At the PBEsol level, Zn2SSe (space group P-4m2) (at 3 GPa) shows an enthalpy relative to the P3m1 structure of -4.49 meV/atom.